DD-RSH-CAM run on fluorite calcium fluoride, chromium incorporated on the calcium sublattice (remark: this charge state isn't settled) finished: d_min(Cr–F), q = 0 = 2.11 angstrom, Cr off-site displacement, q = 0 = 0.00 angstrom, d_min(Cr–F), q = -1 = 2.49 angstrom, Cr off-site displacement, q = -1 = 0.00 angstrom, d_min(Cr–F), q = -3 = 2.62 angstrom, Cr off-site displacement, q = -3 = 0.60 angstrom